First-principles data

crystal	space group	case	theory	remark	result
hexagonal boron nitride	-	Mg_{B}–O_{N} pair, at the measured lattice, charge -1, spin 1/2, about Cs symmetry, nucleus: N with 3 B at 1.43 to 1.48 Å, 1.48 Å from the atom with the most spin, mean of 2 alike	DD-PBE0 on HSE06 geometries	-	isotropic part of the nitrogen-14 hyperfine tensor 10.6 MHz; nitrogen-14 anisotropic hyperfine parameter (A∥ − a)/2 1.92 MHz; ¹⁴N quadrupole coupling constant e²qQ/h -0.52 MHz; N↑ − N↓ in the atom's Voronoi cell 0.046 electrons
ordered AlSb0.5As0.5	P-4m2	Pd_{i} center, alloy with ordered site occupancies	G0W0 from r²SCAN + r²SCAN+rVV10 relaxation energies	a lower state may be missing; spin-orbit coupling matters here, and is left out; less sure for a partly filled d or f shell; not converged with the cell's size; not checked against measurements	(0/+) defect level above the top of the valence band 0.30 eV